Compound & Case & Theory & Remark & Cu 2p3/2 binding energy (referenced to the Fermi level, calibrated to one measured line) [eV] & E_B(Cu 2p3/2) − E_B(substrate Cu 2p3/2) [eV] & Initial-state contribution to the Cu 2p3/2 core-level shift relative to the substrate peak [eV] & Cu 2p3/2 XPS shift due to final-state effects, measured from the substrate's own peak [eV] \\
\hline
Cu(100) (clean surface) & surface Cu atom (bonded to 8 Cu, and to O of the adsorbate; 0.1 Å above the adsorbate-free surface's top heavy atom; one of 2 alike) beside intact adsorbed acetylacetone (enol), surface coverage 0.99 nm⁻² & r²SCAN ΔSCF on r²SCAN+rVV10 geometries & its lab check passed, but had no case like this & 932.36 & -0.44 & -0.58 & 0.14 \\